Task: estimate the hybrid DFT (HSE06) result for the (010) surface of SnSi5 (space group Imm2) (11.9 Å film, hydrogen-capped).
Answer: E_vac − E_CBM 3.41 eV

Task: estimate the DFT (r2SCAN) result for ordered Al0.75Ga0.25As (space group P-43m).
Answer: formation energy -0.59 eV atom⁻¹

Q: What does RPBE give for CsKH2F4 (space group I422)?
A: The formation energy is -2.35 eV atom⁻¹.

Q: What does DFT (PBEsol) give for Al2Cu (space group Pmmm)?
A: The mean density of states in a window of roughly ±0.2 eV centred on EF is 0.302 states/eV per atom.

Q: What does DFT (LDA) give for the (001) surface of MgGeO3 (space group C2/m) (6.2 Å film)?
A: The ionization potential (IP) is 7.23 eV.

Task: estimate the DFT (r2SCAN) result for a 2D slab of Ta2Mo2Se5S3.
Answer: vacuum work function 5.70 eV

Task: estimate the HSE06+D4 result for the 15R-ZnS(11-20) surface (space group R3m) (3.8 Å slab).
Answer: E_vac − E_CBM 2.73 eV
In experiments on ZnS (zincblende, F-43m), the electron affinity is 3.9 eV.

Q: What does DFT (r2SCAN) give for the InGa2Sb3(100) surface (space group I-4m2) (8.9 Å slab)?
A: The computed Eg is 0.71 eV.